Al1 As1 B2 P1 Sb1 [Cm, monoclinic] by GGA-PBEsol -> polycrystalline longitudinal sound velocity 6.640 km/s, S-wave velocity of the polycrystalline material 3.990 km/s, Debye temperature ΘD from the average sound velocity 508.0 K